At the PBEsol on HSE06 geometries level, the Feᵢ–Zn_Si center in diamond cubic Si [Fd-3m] (charge -1, spin 3/2, about C3v symmetry, nucleus: Si with 4 Si at 2.35 to 2.36 Å, 4.61 Å from the atom with the most spin, mean of 3 alike) shows a Voronoi spin population of the atom of 0.004 electrons.